Calculated properties

HSE predicts that a nearest-neighbor Sc_{Hf}–Sc_{Hf} pair in monoclinic hafnia (P21/c) (charge -1, spin 1/2, about C1 symmetry, nucleus: O with 2 Sc at 2.14 to 2.17 Å and 1 Hf at 2.21 Å, with the most spin) (remark: this charge is never the stable one) has an isotropic ¹⁷O hyperfine coupling a of -43.1 MHz, an axial ¹⁷O hyperfine coupling b (A∥ = a + 2b) of -126 MHz, a quadrupole coupling eQVzz/h of ¹⁷O of -15.2 MHz, a field-gradient asymmetry η of 0.04, a net spin on the atom (in its Voronoi cell) of 0.863 electrons and a net s spin on the atom (in its PAW sphere) of 0.012 electrons.